Simulation summary

With HSE06 (relaxed in HSE06), we obtain for interstitial H in non-crystalline In-Hf oxide of metal ratio In:Hf = 5:1 (mean across sites) (remark: a learned potential made the glass; not checked against measurements; in r2SCAN it would probably ionise first at some sites) a lowest single-hop barrier (charge -1, H moves among the metals) of 0.87 eV.

With HSE, we obtain for H interstitial in amorphous In-Si-Zn-O (In:Si:Zn = 3:1:2) (mean over the 8 sites having 1 In and 1 Zn as neighbours) (remark: a learned potential made the glass; not checked against measurements; in r2SCAN it would probably ionise first at some sites) a lowest single-hop barrier (charge -1, H moves among the metals) of 0.86 eV.

Calculations on interstitial O in non-crystalline In-Ga oxide of metal ratio In:Ga = 1:2 (mean across sites) with r²SCAN (remark: a learned potential made the glass; not checked against measurements; it may sooner change its charge at most sites; a lower hop is often missed) yield a lowest single-hop barrier (charge 0, the O-O bond passes to another pair of O) of 1.11 eV.

Calculations on interstitial H in amorphous In-Ga-Sn oxide (In:Ga:Sn = 1:1:1) (mean over sites) with HSE06 (relaxed in HSE06) (remark: a learned potential made the glass; not checked against measurements) yield a lowest single-hop barrier (charge +1, the proton moves to another O) of 0.80 eV.

Calculations on one H sitting in an O vacancy of amorphous In-La oxide having In:La = 5:1 (mean across sites) with HSE (remark: a learned potential made the glass; not checked against measurements; in r2SCAN it would probably ionise first at some sites) yield a lowest single-hop barrier (charge +1, from H on metal to a hydroxyl) of 1.26 eV and a lowest single-hop barrier (charge +1, H moves among the metals) of 2.28 eV.

With HISS, we obtain for one H sitting in an O vacancy of amorphous In-Ti oxide having In:Ti = 5:1 (mean across sites) (remark: a learned potential made the glass; not checked against measurements; in r2SCAN it would probably ionise first at some sites) a lowest single-hop barrier (charge +1, from H on metal to a hydroxyl) of 1.31 eV and a lowest single-hop barrier (charge +1, H moves among the metals) of 1.43 eV.

Calculations on Cl on O's site in amorphous In-Zn oxide (In:Zn = 1:1) (mean over sites) with r²SCAN (remark: a learned potential made the glass; not checked against measurements; a lower hop is often missed; one hop doesn't show how mobile it is) yield a lowest single-hop barrier (charge +1, Cl moves to another place) of 2.07 eV.

With HSE06 (relaxed in HSE06), we obtain for one H sitting in an O vacancy of amorphous Sn-Zn oxide having Sn:Zn = 2:1 (mean across sites) (remark: a learned potential made the glass; not checked against measurements; in r2SCAN it would probably ionise first at some sites) a lowest single-hop barrier (charge +1, from H on metal to a hydroxyl) of 1.08 eV.

Calculations on an O vacancy in amorphous In2O3 (in cells of 150 atoms) (mean across sites) with HSE (remark: a learned potential made the glass; not checked against measurements) yield a lowest single-hop barrier (charge +2, the vacancy moves) of 0.59 eV.

With HSE06 (relaxed in HSE06), we obtain for F interstitial in amorphous In-Ga-Zn-O (In:Ga:Zn = 4:2:3) (mean across sites) (remark: a learned potential made the glass; not checked against measurements; a lower hop is often missed; one hop doesn't show how mobile it is) a lowest single-hop barrier (charge -1, F moves to another place) of 1.36 eV.

Calculations on H interstitial in amorphous In-Sn-Zn-O (In:Sn:Zn = 4:1:1) (mean across sites) with HSE06 (relaxed in HSE06) (remark: a learned potential made the glass; not checked against measurements) yield a lowest single-hop barrier (charge +1, the proton moves to another O) of 0.57 eV.

Calculations on oxygen vacancy (V_O) in amorphous indium tungsten oxide with In:W = 5:1 (6-site average, local environment of the O site: 3 In) with HSE (remark: a learned potential made the glass; not checked against measurements) yield a lowest single-hop barrier (charge +2, the vacancy moves) of 0.44 eV.